Simulation summary

compound; theory; base-10 logarithm of the forward reaction rate constant in s⁻¹ at 200 °C; base-10 logarithm of the forward reaction rate constant in s⁻¹ at 300 °C; base-10 logarithm of the forward reaction rate constant in s⁻¹ at 400 °C; log10 of the site-normalized backward rate constant in s⁻¹ at unit coverages, 300 °C
reaction (Cp)* → cyclo[CCHCHCHCH]* + H* on Al/Cu-terminated η2-CuAl(001) (axes b < c < a); harmonic transition-state theory on RPBE//rev-vdW-DF2; -0.2; 2.1; 3.7; 2.8